1. bare Al(111), surface Al atom (bonded to 8 Al, and to W of the adsorbate; 0.1 Å below the adsorbate-free surface's top heavy atom; one of 3 alike) beside the adsorbed product of the step W(CO)5* → W(CO)4* + CO* (earlier: W(CO)6 dissociates at its bond to CO), coverage 0.91 per nm²: r²SCAN+rVV10 (remark: the product may have lower forms) length of the shortest aluminum–aluminum bond 2.73 Å, largest bonded Al–Al distance 2.83 Å, Al(surface)-W(adsorbate) bond distance 2.67 Å